Computed values

At the r2SCAN+rVV10 level, Cd3Zn2TeSe4 (Imm2, no. 44) shows an energy of formation of -0.7 eV/atom.

According to r2SCAN and HSE06, BaCuTe2O7 (Ama2) (remark: signs depend on the cell's orientation) has a piezoelectric strain coefficient (d15) of 0.1 pC/N, a piezoelectric strain coefficient (d24) of -4.0 pC/N, a piezoelectric strain coefficient (d31) of 0.2 pC/N, a piezoelectric strain coefficient (d32) of -1.6 pC/N and a piezoelectric strain coefficient (d33) of -2.7 pC/N.